When *AlHI → *AlI + *H on Al3Ta(110) (Al-terminated) is calculated with r2SCAN+rVV10//rev-vdW-DF2 (remark: this method puts whole depositions too far uphill; the surface itself rearranges), the ΔEr (each adsorbed species calculated separately) is 0.70 eV.